Calculated properties

rhombohedral GeSeSnTe (R3m) | PBE | lowest zone-centre optic mode frequency (negative when imaginary) 59.26 cm⁻¹
RuFeCoSi (F-43m) | MACE-MPA-0 (machine-learned potential) | lowest zone-centre optic mode frequency (negative when imaginary) 210.3 cm⁻¹
monoclinic MoNb2W2 (C2/m) | PET-MAD-S 1.6 (machine-learned potential) | lowest zone-centre optic mode frequency (negative when imaginary) 106.1 cm⁻¹
monoclinic GeNiPtSi (P21/m) | SevenNet-l3i5 (machine-learned potential) | lowest zone-centre optic mode frequency (negative when imaginary) 66.37 cm⁻¹
rhombohedral CdPb4STe4 (R3m) | PET-OMat-S (machine-learned potential) | lowest zone-centre optic mode frequency (negative when imaginary) 19.92 cm⁻¹
monoclinic S2Se2SnZr (P2/m) | PBE+D3(BJ) | lowest zone-centre optic mode frequency (negative when imaginary) 32.28 cm⁻¹
BiSbSeTe2 (Cm) | PET-MAD-S 1.6 (machine-learned potential) | lowest zone-centre optic mode frequency (negative when imaginary) 36.32 cm⁻¹
rhombohedral S4SeZn5 (R3m) | Stillinger-Weber (force field) | lowest zone-centre optic mode frequency (negative when imaginary) 46.67 cm⁻¹
MnFePdNi (P4mm) | SevenNet-0 (machine-learned potential) | lowest zone-centre optic mode frequency (negative when imaginary) 89.00 cm⁻¹
tetragonal AgAuCoGa (P4mm) | PET-OMat-S (machine-learned potential) | lowest zone-centre optic mode frequency (negative when imaginary) 78.73 cm⁻¹
monoclinic As4Ga5Sb (Cm) | PBEsol | lowest zone-centre optic mode frequency (negative when imaginary) 52.94 cm⁻¹
Zr3WRu2Si3 (Amm2) | PBE | lowest zone-centre optic mode frequency (negative when imaginary) 121.3 cm⁻¹